crystal; case; functional; remark; excess-N formation energy E_f relative to the stoichiometric interface (μ_N from N2 at 0 K, uncorrected) [eV per N added]
MFM capacitor at 0 V (ferroelectric: Pca21 Hf0.5Zr0.5O2 (111), both electrodes: Ir (111)); 6 cation planes thick, ordered alloy, fcc Ir strained to fit the film, abrupt single-domain model, polarization counted from cubic fluorite, with 1/2 N added for each outermost cation at its top interface, polarized away from the top interface; PBEsol on r2SCAN+rVV10 geometries; "not checked against measurements; includes any change in the interface's reconstruction"; 0.25
w-Al0.67Sc0.33N(0001) capacitor (W(110) electrodes, shorted, V = 0); 8 cation planes thick, ordered alloy with zigzag chains of the rarer cation, bcc W strained to fit the film, abrupt single-domain model, with 1/3 N added for each outermost cation at its top interface, polarized away from the top interface; PBEsol on r2SCAN+rVV10 geometries; "not checked against measurements; includes any change in the interface's reconstruction"; -0.88